DFT results

The (110) surface of Hf3Zr2CN4 in I4/mmm (9.1 Å film) was studied in r2SCAN, where its N(E) within ~0.2 eV of E_F equals 0.315 states/eV per atom. the (112̄0) Pt₂PdTe₆ surface in P3̄1m (10.5 Å thick layer) was studied in HSE06, where its N(E) within ~0.2 eV of E_F equals 0.327 states/eV per atom. the (100) CaIrSn surface in P4/nmm (4.4 Å thick layer) was studied in PBEsol, where its N(E) within ~0.2 eV of E_F equals 0.902 states/eV per atom. Within r2SCAN, the (100) surface of Ag2Cu3 in P4/nmm (11.5 Å film) (remark: doubtful) is found to have a N(E) within ~0.2 eV of E_F of 0.255 states/eV per atom. Within PBEsol, NbAu₄ in R3̄m is found to have a N(E) within ~0.2 eV of E_F of 0.488 states/eV per atom. the (101) MgNb₂Ir₃ surface in P4/mmm (11.3 Å thick layer) was studied in r2SCAN, where its N(E) within ~0.2 eV of E_F equals 0.623 states/eV per atom. the (110) MgAgCuIn surface in F4̄3m (6.9 Å thick layer) was studied in PBEsol (remark: doubtful), where its N(E) within ~0.2 eV of E_F equals 0.334 states/eV per atom. A slab model of the (110) surface of Ir₅CoAl₄ (about 8 Å thick, with rhodium in place of the outermost cobalt) was studied in r2SCAN, where its N(E) within ~0.2 eV of E_F equals 0.594 states/eV per atom, its spin polarisation near the Fermi level equals -8.68 % and its maximum spin magnetic moment on a single atom equals 2.245 μ_B. The (10-10) surface of CaPtSn in P-62m (12.7 Å film) was studied in SG4, where its N(E) within ~0.2 eV of E_F equals 0.505 states/eV per atom. Within HSE06, Ta2AuAl in I4/mmm is found to have a N(E) within ~0.2 eV of E_F of 0.377 states/eV per atom and a Fermi-surface average of v_F of 6.641 10⁵ m/s. Within PBEsol, the (112̄0) Ba₂Pd₆GaAs surface in R3̄m (9.9 Å thick layer) is found to have a N(E) within ~0.2 eV of E_F of 0.585 states/eV per atom. Y₄BiTe₃ in I4/mmm was studied in HSE12s, where its N(E) within ~0.2 eV of E_F equals 0.457 states/eV per atom. A slab model of the (001) surface of Y₅InTe₄ (thickness: approx. 9 Å, indexing: ordered cell, substitution: Tl for outermost In) was studied in r2SCAN, where its N(E) within ~0.2 eV of E_F equals 0.374 states/eV per atom. Within N12, the (101) surface of Ba2Ag in I4/mmm (11.7 Å film) is found to have a N(E) within ~0.2 eV of E_F of 1.155 states/eV per atom. Within r2SCAN, a slab model of the (110) surface of Sc₃Pd₂Zn (about 9 Å thick, with nickel in place of the outermost palladium) is found to have a N(E) within ~0.2 eV of E_F of 0.725 states/eV per atom. Within r2SCAN+SOC, the (010) surface of TiW2NbO8 in Cmm2 (10.3 Å film) is found to have a N(E) within ~0.2 eV of E_F of 0.405 states/eV per atom. the (110) Nb₈Ir surface in I4/mmm (13.7 Å thick layer) was studied in r2SCAN, where its N(E) within ~0.2 eV of E_F equals 0.842 states/eV per atom. Within r2SCAN, the (001) PdAgF₄ surface in P2₁/c (8.4 Å thick layer) (remark: doubtful: a missing or small moment may come from starting with too little spin, or none) is found to have a N(E) within ~0.2 eV of E_F of 0.724 states/eV per atom. Within r2SCAN, the (101̄0) Mg₂Ga surface in P6̄2m (13.4 Å thick layer) is found to have a N(E) within ~0.2 eV of E_F of 0.273 states/eV per atom. the (100) FeCo₃Ni₂ surface in C2/m (10.4 Å thick layer) was studied in PBEsol, where its N(E) within ~0.2 eV of E_F equals 1.131 states/eV per atom, its spin polarisation near the Fermi level equals -69.17 % and its maximum spin magnetic moment on a single atom equals 2.551 μ_B. Within PBEsol, Hf₃Zr₃GaSb₂ in P6̄2m is found to have a N(E) within ~0.2 eV of E_F of 0.344 states/eV per atom, a G_Hill of 66.59 GPa, a polycrystalline Young's modulus (Hill) of 170.0 GPa, an elastic tensor component C11 of 223.1 GPa, an elastic tensor component C12 of 88.83 GPa and an elastic tensor component C13 of 89.66 GPa. the (101) HfTa₄Nb₅ surface in P4/mmm (12.9 Å thick layer) was studied in vdW-DF3-opt1, where its N(E) within ~0.2 eV of E_F equals 1.268 states/eV per atom. Ni₃CuAl₂ in P4/mmm was studied in WC, where its N(E) within ~0.2 eV of E_F equals 0.511 states/eV per atom. Within PBEsol, Au₅Zn₂Al₂ in C2/m is found to have a N(E) within ~0.2 eV of E_F of 0.252 states/eV per atom.